amorphous Si3N4 with 4.3 NH2 and 4.3 NH per nm², etch step (*N)SiF3 + HCl(g) → *NH + SiClF3(g) (HCl breaking the last Si-N back bond; once the site has reacted with 2 HF), at the Si that starts bonded to F at 1.58, F at 1.58, F at 1.58 and N at 1.67 Å, whose 1.67 Å bond breaks, 1.16 nm² cell
functional: r²SCAN+rVV10
remark: its edge-sharing tetrahedra may be unusually reactive; one patch of a glass that a learned potential made; one site of one small amorphous model; the surface is metastable, as it has a lower form
computed gap of the thin slab with its surface states (after the step, with any gaseous product gone): 3.68 eV

H-saturated Si(001)-(2×1) surface, reaction GeH3(g) + H* → GeH4(g) (abstraction by a radical) at a surface Si atom, 2.36 nm² cell
functional: HSE06-D3(BJ)//r²SCAN+rVV10
remark: its k-points omit Γ, so the gap may be too wide
computed gap of the thin slab with its surface states (before the step): 2.41 eV
highest occupied level of the slab (before the step, relative to vacuum): -5.62 eV
lowest unoccupied level of the slab (before the step, relative to vacuum): -3.21 eV
computed gap of the thin slab with its surface states (at the transition state): 1.64 eV
computed gap of the thin slab with its surface states (after the step, with any gaseous product gone): 1.57 eV
highest occupied level of the slab (after the step, with any gaseous product gone, relative to vacuum): -5.32 eV

α-cristobalite SiO2(101) with 4.9 single silanols per nm², reaction O-H* + SiHCl3 → O-SiCl3* + H2 (first ligand exchange), 1.63 nm² cell
functional: HSE06-D3(BJ)//r²SCAN+rVV10
computed gap of the thin slab with its surface states (before the step): 7.75 eV
highest occupied level of the slab (before the step, relative to vacuum): -9.20 eV
lowest unoccupied level of the slab (before the step, relative to vacuum): -1.44 eV
computed gap of the thin slab with its surface states (at the transition state): 6.82 eV
computed gap of the thin slab with its surface states (after the step, with any gaseous product gone): 7.71 eV
highest occupied level of the slab (after the step, with any gaseous product gone, relative to vacuum): -9.11 eV

otherwise H-passivated Si(001)-(2 × 1) surface, reaction F* + H* → HF(g) (recombinative desorption) at the two atoms of one dimer (Si-F and Ge-H), 2.36 nm² cell
functional: r²SCAN+rVV10
remark: its k-points omit Γ, so the gap may be too wide
computed gap of the thin slab with its surface states (before the step): 1.97 eV
computed gap of the thin slab with its surface states (at the transition state): 1.83 eV
computed gap of the thin slab with its surface states (after the step, with any gaseous product gone): 1.22 eV

slab of AlN(10-10) with one OH adsorbed at each top-layer Al site and one H at each top-layer N site, etch step *Al + *OH + HCl(g) → *Al-Cl + H2O(g) (HCl turning OH into H2O), 0.93 nm² cell
functional: HSE06-D3(BJ)//r²SCAN+rVV10
remark: the saddle covers only a later part of the step; the surface is metastable, as it has a lower form
computed gap of the thin slab with its surface states (at the transition state): 5.84 eV

Ge(110), with one H on each top Ge atom, etch step (*Ge)(*GeH)2GeH + HBr(g) → (*Ge)(*GeH)2GeBr + H2(g) (HBr replacing H), 1.36 nm² cell
functional: r²SCAN+rVV10
remark: its k-points omit Γ, so the gap may be too wide
computed gap of the thin slab with its surface states (before the step): 2.13 eV
computed gap of the thin slab with its surface states (at the transition state): 1.65 eV
computed gap of the thin slab with its surface states (after the step, with any gaseous product gone): 2.11 eV

clean Si(001)-2×1, strained by +1.5% in its plane, neutral C atom on Si's site, 2.44 nm² cell
functional: HSE06-D3(BJ)//r²SCAN+rVV10
remark: its k-points omit Γ, so the gap may be too wide
computed gap of the thin slab with its surface states (with C in the sixth atomic layer): 0.77 eV
highest occupied level of the slab (with C in the sixth atomic layer, relative to vacuum): -5.46 eV
lowest unoccupied level of the slab (with C in the sixth atomic layer, relative to vacuum): -4.69 eV
computed gap of the thin slab with its surface states (with C in the ninth atomic layer): 0.78 eV
highest occupied level of the slab (with C in the ninth atomic layer, relative to vacuum): -5.44 eV
lowest unoccupied level of the slab (with C in the ninth atomic layer, relative to vacuum): -4.66 eV